Mo5Bi14O36 (space group C2) by r2SCAN+rVV10 => modulus of elasticity in shear 37 GPa, Young's modulus (Y) 95 GPa
WIr2Be9 (space group Pmmn) by r2SCAN meta-GGA => modulus of elasticity in shear 133.8 GPa, Young's modulus (Y) 324 GPa
Al2Mn3B3 (space group Cmcm) by r2SCAN meta-GGA => modulus of elasticity in shear 125 GPa, Young's modulus (Y) 286 GPa
BeMnF6 (space group C2) by r2SCAN meta-GGA => modulus of elasticity in shear 26 GPa, Young's modulus (Y) 61 GPa